Computed values

Compound; System; Functional; Remark; Result
bare Si0.5Ge0.5(100) in the p(2×2) buckled-dimer reconstruction; reaction SiH3Me → SiH2Me* + H* (SiH3Me = methylsilane), surface cell area 1.22 nm²; r2SCAN+rVV10; one random arrangement of the alloy; "length of the new Si-Ge bond in the product 2.38 Å; length of the new H-Si bond in the product 1.50 Å"
otherwise H-covered Ge(001) with a (2×1) reconstruction; reaction SiH2Cl2(g) → SiHCl2* + H* (dissociative adsorption) at the two atoms of one dimer (bare Ge and bare Ge), 2.56 nm² supercell; r2SCAN+rVV10; -; "length of the new Si-Ge bond in the product 2.36 Å; length of the new H-Ge bond in the product 1.54 Å"